Simulation summary

transition-state theory on RPBE with r2SCAN+rVV10's prefactor predicts that one Mo adatom on Mo(110) with substitutional Ta at x = 0.25 in the first atomic layer (remark: not checked against measurements; the added element's arrangement is assumed) has a site-to-site jump frequency per path along the easiest direction at 25 °C of 2.3e-06 s⁻¹, a site-to-site jump frequency per path along the easiest direction at 100 °C of 0.0095 s⁻¹, a site-to-site jump frequency per path along the easiest direction at 250 °C of 130 s⁻¹ and a site-to-site jump frequency per path along the easiest direction at 400 °C of 24000 s⁻¹.
transition-state theory on r2SCAN+rVV10 gives a single Mo adatom on the Ru(0001) surface whose outermost layer is one-quarter Ir (remark: not checked against measurements; the added element's arrangement is assumed) a site-to-site jump frequency per path along the easiest direction at 25 °C of 15 s⁻¹, a site-to-site jump frequency per path along the easiest direction at 100 °C of 2800 s⁻¹, a site-to-site jump frequency per path along the easiest direction at 250 °C of 1.1e+06 s⁻¹ and a site-to-site jump frequency per path along the easiest direction at 400 °C of 3e+07 s⁻¹.
transition-state theory on RPBE predicts that a single Cu adatom on one layer of pseudomorphic Ir on Cu(111) (remark: not checked against measurements; probably depends on the cell's size; the added element's arrangement is assumed; the prefactor is assumed, and may be tenfold off; only a scale, as the barrier is under 3 kT) has a site-to-site jump frequency per path along the easiest direction at 250 °C of 9.5e+11 s⁻¹ and a site-to-site jump frequency per path along the easiest direction at 400 °C of 2.1e+12 s⁻¹.
transition-state theory on r2SCAN+rVV10 predicts that a single Mo adatom on the Ta(110) surface whose outermost layer is one-quarter Zn (remark: not checked against measurements; the added element's arrangement is assumed) has a site-to-site jump frequency per path along the easiest direction at 25 °C of 5.2e-09 s⁻¹, a site-to-site jump frequency per path along the easiest direction at 100 °C of 9.1e-05 s⁻¹, a site-to-site jump frequency per path along the easiest direction at 250 °C of 6.2 s⁻¹ and a site-to-site jump frequency per path along the easiest direction at 400 °C of 3000 s⁻¹.
transition-state theory on PBEsol with r2SCAN+rVV10's prefactor gives an isolated W adatom on 1 ML pseudomorphic Ta/W(110) (remark: not checked against measurements; the added element's arrangement is assumed) a site-to-site jump frequency per path along the easiest direction at 25 °C of 25 s⁻¹, a site-to-site jump frequency per path along the easiest direction at 100 °C of 3800 s⁻¹, a site-to-site jump frequency per path along the easiest direction at 250 °C of 1.2e+06 s⁻¹ and a site-to-site jump frequency per path along the easiest direction at 400 °C of 2.8e+07 s⁻¹.
transition-state theory on RPBE predicts that an isolated Co adatom on 1 ML pseudomorphic Ni/Co(0001) (remark: not checked against measurements; the added element's arrangement is assumed; only a scale, as the barrier is under 3 kT) has a site-to-site jump frequency per path along the easiest direction at 250 °C of 2.7e+11 s⁻¹ and a site-to-site jump frequency per path along the easiest direction at 400 °C of 4.5e+11 s⁻¹.
transition-state theory on RPBE with r2SCAN+rVV10's prefactor gives a single Cu atom adsorbed on Ir(111) at a biaxial strain of −1.5% (remark: not checked against measurements; only a scale, as the barrier is under 3 kT) a site-to-site jump frequency per path along the easiest direction at 250 °C of 1.2e+11 s⁻¹ and a site-to-site jump frequency per path along the easiest direction at 400 °C of 2.4e+11 s⁻¹.
transition-state theory on RPBE with rev-vdW-DF2's prefactor predicts that a single Si atom adsorbed on the bare (001) surface of W2N in the tetragonal β-Mo2N structure (remark: the same calculation in r2SCAN+rVV10 missed its lab check on barriers; the surface is metastable, as it has a lower form) has a site-to-site jump frequency per path along the easiest direction at 25 °C of 1.6e-14 s⁻¹, a site-to-site jump frequency per path along the easiest direction at 100 °C of 3.6e-09 s⁻¹, a site-to-site jump frequency per path along the easiest direction at 250 °C of 0.0045 s⁻¹ and a site-to-site jump frequency per path along the easiest direction at 400 °C of 11 s⁻¹.